Simulation summary

formula & space group & system & method & remark & result \\
\hline
gaseous Mn(SiH3)(CO)5 & - & name: pentacarbonyl(silyl)manganese & ωB97M-V//ωB97X-D3(BJ) & not checked against measurements; far from the other functionals & vertical electron detachment energy of the anion 2.04 eV \\
bare bixbyite In2O3(111) & - & recoil ejection of In from the surface, kick along the outward normal to the In atom, which has 5 In-O bonds to the surface and lies 0.87 Å below the highest atom, 1.78 nm² cell at 0 K, one trajectory after a recoil of 15.89 eV & r2SCAN molecular dynamics & - & indium height increase Δh at 10.04 fs 0.51 Å; indium height increase Δh at 21.08 fs 1.05 Å; indium height increase Δh at 33.02 fs 1.59 Å; indium height increase Δh at 44.04 fs 2.03 Å; indium height increase Δh at 58.98 fs 2.56 Å; indium height increase Δh at 72.82 fs 3.01 Å \\
bare Ir(111) & - & band of the antisymmetric N-C stretch of CH3 bonded to N (mixed with the rock of CH3 bonded to N; the higher in wavenumber of 2 such; one mode per cell) at the reacting site before the step SiMe3* → SiMe2* + Me* (earlier: SiMe3(NMe2) dissociates at its bond to NMe2), 1.0 nm² cell & DFT-PBEsol & such values missed their lab check in r2SCAN+rVV10 & harm. freq. 1124 cm⁻¹ \\
wurtzite GaN & - & pair made of As replacing N and Mn replacing Ga, charge 0, spin 2, about C3v symmetry, nucleus: As with 3 Ga at 2.30 Å and 1 Mn at 2.31 Å, part of the defect, 2.31 Å from the atom with the most spin & PBEsol on HSE06 geometries & - & quadrupole coupling constant e²qQ/h of ⁷⁵As 86.5 MHz; integrated spin magnetization in the atom's Voronoi volume -0.092 electrons \\
inward diffusion of F at the Si-terminated (021) facet of C49-TiSi$_{2}$ & - & axes a < c < b, 1.2 F atoms/nm², from its most stable site on the surface to that up to 2.37 Å deep & rev-vdW-DF2 + harmonic transition-state theory & not checked against measurements; the real surface would probably be partly covered by its own adatoms & base-10 logarithm of the rate constant in s⁻¹ at 200 °C -21.6; base-10 logarithm of the rate constant in s⁻¹ at 300 °C -15.6; base-10 logarithm of the rate constant in s⁻¹ at 400 °C -11.4 \\
R3c-LiNbO$_{3}$, 180° wall on (11-20) & - & the Y wall & DFT-PBEsol & - & domain wall width (2ξ, tanh profile) 2.6 Å \\
BN & F-43m & S on N's site next to a vacancy of B, charge -1, spin 1/2, about C3v symmetry, nucleus: N with 4 B at 1.57 Å, 2.87 Å from the atom with the most spin, mean of 3 alike & PBEsol on HSE06 geometries & - & a$_{iso}$(¹⁴N) 3.69 MHz; ¹⁴N dipolar HFCC A$_{dip}$ (A∥ = A$_{iso}$ + 2A_dip) 1.09 MHz; ¹⁴N NQCC 0.19 MHz; integrated spin magnetization in the atom's Voronoi volume 0.018 electrons \\
bare Cu(100) substrate & - & ordered monolayer of the carboxylic acid C12H22O2 (R-COOH → RCOO* + ½ H2, R = undec-10-enyl), 4.51 molecules per nm², 2 per cell & optB88-vdW on rev-vdW-DF2 geometries & this kind of calculation missed its lab check; such changes were mostly too negative; noisy by about 0.05 eV & Φ$_{coated}$ − Φ$_{uncoated}$ -0.38 eV \\